* La6Bi5Te (C2/m, #12): r²SCAN+rVV10 nearest neighbours (La–Bi) 3.28 Å, nearest neighbours (La–Te) 3.32 Å